First-principles data

- amorphous In-Ga-Zn-O (In:Ga:Zn = 3:1:2), hydroxyl's O at interstitial H (charge -1; with two electrons trapped on metals): DFT-r2SCAN (remark: such values missed their lab check; a learned potential made the glass; most sites may ionize in a larger cell; some sites aren't minima in HSE06; some sites include a lasting rearrangement of the glass; most sites are probably less stable than at charge +1) ¹⁷O quadrupole coupling constant magnitude C_Q averaged over the 3 sites where the ¹⁷O bonds to 1 In, 1 Ga and 1 Zn 5.08 MHz, site-averaged magnitude of C_Q for ¹⁷O coordinated to 1 In and 2 Zn (3 sites) 5.28 MHz